Formula, Symmetry, System, Method, Remark, Result, observed
YScInN3, I4mm, "(110) surface, 9.4 Å film", revTPSS, -, calculated VBM–CBM gap 0.9 eV, -
zinc-blende InSb, F-43m, "(110) surface, 9.4 Å film", DFT (PBE), -, electron affinity χ 3.9 eV, "electron affinity 4.59 eV (single crystal, (110) face, photoelectric threshold minus gap)"
hexagonal Cr2SbTe, P-6m2, "(11-20) slab, 6.0-Å-thick slab", DFT (PBEsol), -, mean distance to the closest neighbouring atom 2.651 Å; vertical distance between the film's topmost and bottommost nuclei 4.181 Å; minimum distance between any two atoms 2.625 Å, -
orthorhombic Lu2Sc3N5, Immm, "(010) slab, 9.2-Å-thick slab", vdW-DF, -, electron affinity χ 3.1 eV, -
tetragonal ordered Nb4NiSn0.5Si0.5, P422, -, DFT (PBEsol), -, DOS within ~0.4 eV of EF 0.861 states/eV per atom; mixing enthalpy with respect to P4/mcc Nb4NiSi and P4/mcc Nb4NiSn 24.43 meV atom⁻¹, -
Lu2S3, R-3c, "(0001) surface, 12.0 Å film", r²SCAN+D4, -, IP 7.5 eV, -
zinc-blende gallium antimonide, -, "(110) slab, 8.6-Å-thick slab", DFT (PBEsol), -, IP 4.5 eV, "ionisation energy 4.76 eV (single crystal, (110) face, photoelectric threshold)"
monoclinic GeSiN2O, P2_1, "B(Si), sublattice concentration 1/6", DFT (PBEsol), -, substitution energy E_sub 3.1 eV, -
tetragonal KFe2As2, I4/mmm, "(101) slab, 3.6-Å-thick slab", DFT (PBE), -, DOS within ~0.2 eV of EF 0.648 states/eV per atom; spin polarization near EF -76.14 %; largest local spin magnetic moment μ_spin 2.154 Bohr magnetons, -
BiSbTe3, -, "neutral Bi-on-Sb antisite in a sheet, 20-atom cell", DFT (LDA), -, electron affinity χ 4.7 eV, -
trigonal NbMoCN, P3m1, "(11-20) slab, 4.4-Å-thick slab", SevenNet-0 (machine-learned potential), -, surface formation energy 1.9 J m-2, -
MnCuInAl, P4mm, "(110) surface, 4.2 Å film", SevenNet-0 (machine-learned potential), -, surface formation energy 1.0 J m-2, -
Ni2GeSi, Pmc21, "(010) surface, 17.2 Å film", DFT (PBE), -, surface formation energy 1.9 J m-2, -
rhombohedral ZnAl3C3, R3m, "Cd(Zn), 25% Cd doping", DFT (PBEsol), -, lattice parameter a 3.386 Å; cell parameter along the c axis 25.20 Å; mean distance between the dopant and its 4 nearest neighbours 2.305 Å; ΔV/V (per-atom volumes) 2.233 %, -
α-molybdenum ditelluride, -, "2D form, 2-layer stack", rev-vdW-DF2, -, mean distance to the closest neighbouring atom 2.729 Å; distance between the outermost atomic planes 10.66 Å; avg. interlayer spacing 7.027 Å, -
cubic LuIn3, Pm-3m, -, BLYP, -, DOS within ~0.2 eV of EF 0.406 states/eV per atom, -
rock-salt LiCl, Fm-3m, "(001) surface, 7.7 Å film", r²SCAN+D3(BJ), -, surface formation energy 0.3 J m-2, -
kyanite (Al2SiO5), -, "V(Al)^{×} (site 4 of 4), supercell of 32 atoms", DFT (r2SCAN), -, average nearest-neighbor outward relaxation at the defect site 0.137 Å; maximum displacement of a host atom from its unrelaxed position 0.201 Å, -
monoclinic MgGe3O4, P2_1/m, -, DFT (PBE), doubtful: it includes the strain energy of another functional's geometry, E_form -1.4 eV atom⁻¹, -
tetragonal Nb2Mo3, I4/mmm, "(110) slab, 6.7-Å-thick slab", PET-MAD-S 1.6 (machine-learned potential), -, surface formation energy 2.7 J m-2, -
cubic cesium, Im-3m, -, DFT (LDA), -, DOS within ~0.4 eV of EF 1.211 states/eV per atom, -
monoclinic W3Ge2Si4, C2/m, -, MACE-MPA-0 (machine-learned potential), -, E_form -0.2 eV atom⁻¹, -
CdSnP2, P3m1, "(11-20) surface, 4.2 Å film", PET-OMAD-S (machine-learned potential), -, surface formation energy 0.5 J m-2, -
orthorhombic ordered AlAs0.5P0.5, Pmc2_1, "(010) slab, 13.6-Å-thick slab", PBE+D3(BJ), doubtful: it includes the strain energy of another functional's geometry, surface formation energy 0.9 J m-2, -